formula; symmetry; system; method; net magnetization [Bohr magnetons per atom]
rhombohedral GaIrFe6; R-3m, #166; -; HSE06; 2.3
RbCrSe2; R-3m; spins up-up-down-down; AM05; 0.0
rhombohedral SnIn2FeO6; R-3, #148; (10-10)-layered antiferromagnetic order; PBEsol; 0.0
trigonal FeBaSbO6; P312, #149; -; AM05; 0.3